Calculated properties

rhombohedral LuBi3O6 in R-3; DFT-r2SCAN; number of 5d electrons per lutetium atom in filled states: 1.2; occupied Lu 5d band centre relative to the VBM: -3.22 eV; number of 4f electrons per lutetium atom in filled states: 14; occupied Lu 4f band centre relative to the VBM: -2.10 eV; number of 6s electrons per bismuth atom in filled states: 1.7; occupied Bi 6s band centre relative to the VBM: -8.27 eV
monoclinic Cs2Rb3InCl6 in C2/m; r2SCAN+rVV10; number of 5p electrons per indium atom in filled states: 0.7; number of 3p electrons per chlorine atom in filled states: 5.7; occupied Cl 3p band centre relative to the VBM: -1.70 eV
Mn5CrO12 in C2/m; r2SCAN+U+rVV10; number of 3d electrons per manganese atom in filled states: 4.8; occupied Mn 3d band centre relative to the VBM: -4.18 eV; number of 3d electrons per chromium atom in filled states: 3.9; occupied Cr 3d band centre relative to the VBM: -3.07 eV; number of 2p electrons per oxygen atom in filled states: 4.8; occupied O 2p band centre relative to the VBM: -3.20 eV
NiFe2Ti3(PO4)6 in P1; r2SCAN+U; number of 3p electrons per phosphorus atom in filled states: 1.0; occupied P 3p band centre relative to the VBM: -6.50 eV; number of 2p electrons per oxygen atom in filled states: 5.0; occupied O 2p band centre relative to the VBM: -4.29 eV
Ti8AlBi2 in C2/m; DFT-r2SCAN; number of 3d electrons per titanium atom in filled states: 2.9; EF-referenced center of mass of the occupied Ti 3d partial DOS: -1.28 eV; number of 3p electrons per aluminum atom in filled states: 2.7; EF-referenced center of mass of the occupied Al 3p partial DOS: -2.45 eV; number of 6s electrons per bismuth atom in filled states: 1.7; EF-referenced center of mass of the occupied Bi 6s partial DOS: -11.78 eV
tetragonal Zr8Si in I4/mmm; DFT-r2SCAN; number of 4d electrons per zirconium atom in filled states: 3.1; EF-referenced center of mass of the occupied Zr 4d partial DOS: -1.42 eV; number of 3p electrons per silicon atom in filled states: 3.1; EF-referenced center of mass of the occupied Si 3p partial DOS: -2.95 eV
trigonal Pb3MgTa2O9 in P-3m1; DFT-r2SCAN; number of 6s electrons per lead atom in filled states: 1.9; occupied Pb 6s band centre relative to the VBM: -5.75 eV; number of 6p electrons per lead atom in filled states: 0.8; occupied Pb 6p band centre relative to the VBM: -3.18 eV; number of 5d electrons per tantalum atom in filled states: 2.4; occupied Ta 5d band centre relative to the VBM: -3.84 eV
monoclinic Ca3Zn4In2 in C2/m; DFT-r2SCAN; number of 3d electrons per zinc atom in filled states: 10; EF-referenced center of mass of the occupied Zn 3d partial DOS: -7.28 eV; number of 5s electrons per indium atom in filled states: 1.6; EF-referenced center of mass of the occupied In 5s partial DOS: -5.49 eV; number of 5p electrons per indium atom in filled states: 3.5; EF-referenced center of mass of the occupied In 5p partial DOS: -1.79 eV
tetragonal Ti2NiGa in P4/mmm; DFT-r2SCAN; number of 4p electrons per gallium atom in filled states: 2.5; EF-referenced center of mass of the occupied Ga 4p partial DOS: -3.31 eV
monoclinic C10H14Cl6Ga2S2 in C2/c; r2SCAN+rVV10; number of 3p electrons per sulfur atom in filled states: 4.0; number of 3p electrons per chlorine atom in filled states: 5.4; occupied Cl 3p band centre relative to the VBM: -1.90 eV
anhydrous carnotite (KUVO6); DFT-r2SCAN; number of 3d electrons per vanadium atom in filled states: 2.9; occupied V 3d band centre relative to the VBM: -3.34 eV; number of 2p electrons per oxygen atom in filled states: 4.6; occupied O 2p band centre relative to the VBM: -2.27 eV
trigonal Zr3RuZn2 in P-3m1; DFT-r2SCAN; number of 4d electrons per zirconium atom in filled states: 3.3; EF-referenced center of mass of the occupied Zr 4d partial DOS: -2.17 eV; number of 4d electrons per ruthenium atom in filled states: 7.3; EF-referenced center of mass of the occupied Ru 4d partial DOS: -2.72 eV; number of 3d electrons per zinc atom in filled states: 9.9; EF-referenced center of mass of the occupied Zn 3d partial DOS: -7.52 eV
La2Co2AlC in Immm; DFT-r2SCAN; number of 3p electrons per aluminum atom in filled states: 2.3; EF-referenced center of mass of the occupied Al 3p partial DOS: -2.14 eV; number of 2p electrons per carbon atom in filled states: 3.2; EF-referenced center of mass of the occupied C 2p partial DOS: -3.62 eV
orthorhombic Sr2Cu2In in Cmmm; DFT-r2SCAN; number of 3d electrons per copper atom in filled states: 9.9; EF-referenced center of mass of the occupied Cu 3d partial DOS: -2.89 eV; number of 5s electrons per indium atom in filled states: 1.7; EF-referenced center of mass of the occupied In 5s partial DOS: -5.16 eV; number of 5p electrons per indium atom in filled states: 2.8; EF-referenced center of mass of the occupied In 5p partial DOS: -1.33 eV
La2CoNi3Ge4 in P-4m2; DFT-r2SCAN; number of 5d electrons per lanthanum atom in filled states: 2.3; EF-referenced center of mass of the occupied La 5d partial DOS: -2.81 eV; number of 4f electrons per lanthanum atom in filled states: 0.2; EF-referenced center of mass of the occupied La 4f partial DOS: -1.80 eV; number of 3d electrons per cobalt atom in filled states: 7.8; EF-referenced center of mass of the occupied Co 3d partial DOS: -2.13 eV
tetragonal ordered Zr0.5Ti0.5O2 in I41/a; DFT-r2SCAN; number of 4d electrons per zirconium atom in filled states: 1.7; occupied Zr 4d band centre relative to the VBM: -3.43 eV; number of 3d electrons per titanium atom in filled states: 2.0; occupied Ti 3d band centre relative to the VBM: -3.03 eV; number of 2p electrons per oxygen atom in filled states: 4.9; occupied O 2p band centre relative to the VBM: -2.39 eV
cubic HfMnFeAl in F-43m; DFT-r2SCAN; number of 5d electrons per hafnium atom in filled states: 3.4; EF-referenced center of mass of the occupied Hf 5d partial DOS: -2.36 eV; number of 3d electrons per manganese atom in filled states: 5.6; EF-referenced center of mass of the occupied Mn 3d partial DOS: -2.96 eV; number of 3d electrons per iron atom in filled states: 6.9; EF-referenced center of mass of the occupied Fe 3d partial DOS: -1.92 eV
tetragonal CrMn2Rh9 in P4/mmm; DFT-r2SCAN; number of 3d electrons per chromium atom in filled states: 4.9; EF-referenced center of mass of the occupied Cr 3d partial DOS: -2.33 eV; number of 3d electrons per manganese atom in filled states: 5.5; EF-referenced center of mass of the occupied Mn 3d partial DOS: -2.80 eV; number of 4d electrons per rhodium atom in filled states: 8.2; EF-referenced center of mass of the occupied Rh 4d partial DOS: -2.90 eV
tetragonal Cu7Ag3 in P4/mmm; DFT-r2SCAN; number of 3d electrons per copper atom in filled states: 9.8; EF-referenced center of mass of the occupied Cu 3d partial DOS: -2.94 eV; number of 4d electrons per silver atom in filled states: 9.9; EF-referenced center of mass of the occupied Ag 4d partial DOS: -4.88 eV
rhombohedral Ca4Ag2ZnIn in R-3m; DFT-r2SCAN; number of 5p electrons per indium atom in filled states: 3.5; EF-referenced center of mass of the occupied In 5p partial DOS: -1.20 eV
CaAg4Au in F-43m; DFT-r2SCAN; number of 4d electrons per silver atom in filled states: 9.9; EF-referenced center of mass of the occupied Ag 4d partial DOS: -5.03 eV; number of 5d electrons per gold atom in filled states: 9.8; EF-referenced center of mass of the occupied Au 5d partial DOS: -4.02 eV
triclinic Ag2PbNpBr8 in P-1; r2SCAN+U; number of 5f electrons per neptunium atom in filled states: 3.8; occupied Np 5f band centre relative to the VBM: -1.96 eV; number of 4p electrons per bromine atom in filled states: 5.3; occupied Br 4p band centre relative to the VBM: -2.35 eV
Pd6PtGe2 in R-3m; DFT-r2SCAN; number of 4d electrons per palladium atom in filled states: 9.3; EF-referenced center of mass of the occupied Pd 4d partial DOS: -2.98 eV; number of 5d electrons per platinum atom in filled states: 9.0; EF-referenced center of mass of the occupied Pt 5d partial DOS: -3.47 eV; number of 4s electrons per germanium atom in filled states: 1.4; EF-referenced center of mass of the occupied Ge 4s partial DOS: -9.56 eV
La2MgPt3Ga4 in P-4m2; DFT-r2SCAN; number of 5d electrons per lanthanum atom in filled states: 2.1; EF-referenced center of mass of the occupied La 5d partial DOS: -2.46 eV; number of 4f electrons per lanthanum atom in filled states: 0.2; EF-referenced center of mass of the occupied La 4f partial DOS: -1.85 eV; number of 5d electrons per platinum atom in filled states: 9.0; EF-referenced center of mass of the occupied Pt 5d partial DOS: -3.46 eV
rhombohedral Sc4AgAu3 in R-3m; DFT-r2SCAN; number of 3d electrons per scandium atom in filled states: 1.9; EF-referenced center of mass of the occupied Sc 3d partial DOS: -2.29 eV; number of 4d electrons per silver atom in filled states: 9.7; EF-referenced center of mass of the occupied Ag 4d partial DOS: -5.35 eV; number of 5d electrons per gold atom in filled states: 9.6; EF-referenced center of mass of the occupied Au 5d partial DOS: -5.24 eV
Y4CoSb in P21/m; DFT-r2SCAN; number of 4d electrons per yttrium atom in filled states: 2.1; EF-referenced center of mass of the occupied Y 4d partial DOS: -1.48 eV; number of 3d electrons per cobalt atom in filled states: 7.9; EF-referenced center of mass of the occupied Co 3d partial DOS: -1.68 eV; number of 5s electrons per antimony atom in filled states: 1.5; EF-referenced center of mass of the occupied Sb 5s partial DOS: -9.66 eV
orthorhombic LaPtAl in Pnma; DFT-r2SCAN; number of 5d electrons per lanthanum atom in filled states: 2.2; EF-referenced center of mass of the occupied La 5d partial DOS: -2.80 eV; number of 4f electrons per lanthanum atom in filled states: 0.2; EF-referenced center of mass of the occupied La 4f partial DOS: -2.30 eV; number of 5d electrons per platinum atom in filled states: 8.9; EF-referenced center of mass of the occupied Pt 5d partial DOS: -3.85 eV
hexagonal SrFe3Ge2 in P63/mmc; DFT-r2SCAN; number of 3d electrons per iron atom in filled states: 6.8; EF-referenced center of mass of the occupied Fe 3d partial DOS: -2.48 eV; number of 4s electrons per germanium atom in filled states: 1.6; EF-referenced center of mass of the occupied Ge 4s partial DOS: -9.01 eV; number of 4p electrons per germanium atom in filled states: 3.5; EF-referenced center of mass of the occupied Ge 4p partial DOS: -3.14 eV
orthorhombic Ba2Sr2Y2Cu6O13 in Fmm2; r2SCAN+U; number of 5p electrons per barium atom in filled states: 5.9; occupied Ba 5p band centre relative to the VBM: -11.34 eV; number of 4d electrons per yttrium atom in filled states: 1.2; occupied Y 4d band centre relative to the VBM: -3.40 eV; number of 3d electrons per copper atom in filled states: 9.2; occupied Cu 3d band centre relative to the VBM: -3.77 eV
LaBi3Cr4O12 in Pm; r2SCAN+U; number of 5d electrons per lanthanum atom in filled states: 1.2; occupied La 5d band centre relative to the VBM: -3.84 eV; number of 4f electrons per lanthanum atom in filled states: 0.2; occupied La 4f band centre relative to the VBM: -2.73 eV; number of 6s electrons per bismuth atom in filled states: 1.8; occupied Bi 6s band centre relative to the VBM: -8.91 eV
tetragonal Y2NiCuC in P4/mmm; DFT-r2SCAN; number of 4d electrons per yttrium atom in filled states: 2.1; EF-referenced center of mass of the occupied Y 4d partial DOS: -2.47 eV; number of 3d electrons per nickel atom in filled states: 8.6; EF-referenced center of mass of the occupied Ni 3d partial DOS: -2.69 eV; number of 3d electrons per copper atom in filled states: 9.7; EF-referenced center of mass of the occupied Cu 3d partial DOS: -3.09 eV
Cu3Co3Te2O16 in P1; r2SCAN+U; number of 5p electrons per tellurium atom in filled states: 1.2; occupied Te 5p band centre relative to the VBM: -6.17 eV; number of 2p electrons per oxygen atom in filled states: 4.9; occupied O 2p band centre relative to the VBM: -3.42 eV